Calculated properties

## a free-standing (110) film of 6 cation layers cut from rutile (P42/mnm) TiO2, 2×1 cell, bare, doped with 1 Si for Ti per 38 Å² cell, dopants in the middle layers
one-shot HSE06 on r²SCAN+rVV10 orbitals and geometries results
remark: not checked against measurements; one-shot gaps come out too wide in this compound; the k-mesh can miss a band edge
E_vac − E_CBM at the surface with the higher vacuum level: 4.58 eV
depth of the conduction band minimum below the lower of the two surface vacuum levels: 4.41 eV
calculated bandgap (counting any surface states): 3.73 eV

## a free-standing (110) film of 8 cation layers cut from tetragonal (P42/nmc) HfO2, indexed on a 3.6 × 3.6 × 5.2 Å cell, bare
one-shot HSE06 on r²SCAN+rVV10 orbitals and geometries results
remark: not checked against measurements; it may have no barrier to the lower form; only metastable; the k-mesh can miss a band edge
χ (from bulk CBM, face with higher E_vac): 2.57 eV
EA (bulk band edge, lower-vacuum-level surface): 2.49 eV

## substrate-free Hf₀.₅Zr₀.₅O₂ film with a thickness of 6 cation layers, cut parallel to the (001) plane of the polar Pca21 crystal, polar axis c, Hf and Zr in alternate planes, with 2 × (O replaced by NH) on each face per 26 Å² cell, faces named by its polarization as cut
HSE06 on r²SCAN+rVV10 geometries results
remark: not checked against measurements; the film left that phase as it relaxed, and what it became depends on the search; sensitive to the arrangement of H; the k-mesh can miss a band edge
electron affinity E_vac − EC on the side with positive bound polarization charge: 1.14 eV
electron affinity of the negative polar surface: 1.13 eV

## 6-cation-layer rutile (P42/mnm) GeO₂(100) slab in vacuum, 5 adsorbed H₂O per face in a 2×2 cell (51 Å²)
r²SCAN+rVV10 results
remark: not checked against measurements; some molecules are loosely bound and turn easily; sensitive to the arrangement of H; the k-mesh can miss a band edge
bulk-referenced electron affinity (average of the two surfaces): 4.09 eV

## substrate-free ZrO₂ film 3 cation layers thick, cut parallel to the (111) plane of the non-polar Pbcn crystal, orientation given in the axes of a 5.0 × 5.6 × 5.2 Å cell, both faces clean
HSE06 on r²SCAN+rVV10 geometries results
remark: not checked against measurements; the Pbcn crystal isn't quite a minimum; it may have no barrier to the lower form; only metastable; the k-mesh can miss a band edge
χ (from bulk CBM, face with higher E_vac): 2.19 eV
EA (bulk band edge, lower-vacuum-level surface): 1.70 eV

## 6-cation-layer rutile (P42/mnm) TiO₂(110) slab in vacuum, 2×1 cell, bare, 2 Nd on Ti sites and 1 O vacancy per 38 Å² cell, dopants in the middle layers
one-shot HSE06 on r²SCAN+rVV10 orbitals and geometries results
remark: not checked against measurements; one-shot gaps come out too wide in this compound; the k-mesh can miss a band edge; 4f levels left out
E_vac − E_CBM at the surface with the higher vacuum level: 4.74 eV
depth of the conduction band minimum below the lower of the two surface vacuum levels: 4.29 eV
calculated bandgap (counting any surface states): 3.83 eV

## a free-standing (-201) film of 6 cation layers cut from β (C2/m) Ga2O3, indexed on a 12.2 × 3.0 × 5.8 Å cell, 2×1 cell, with 2 × (O added as a peroxide) on each face per 45 Å² cell
r²SCAN+rVV10 results
remark: not checked against measurements; the k-mesh can miss a band edge
bulk-referenced electron affinity (average of the two surfaces): 6.83 eV

## 6-cation-layer rutile (P42/mnm) SnO₂(100) slab in vacuum, 3 adsorbed HF per face in a 2×1 cell (30 Å²)
one-shot HSE06 on r²SCAN+rVV10 orbitals and geometries results
remark: not checked against measurements; some molecules are loosely bound and turn easily; sensitive to the arrangement of H; the k-mesh can miss a band edge
bulk-referenced electron affinity (average of the two surfaces): 6.79 eV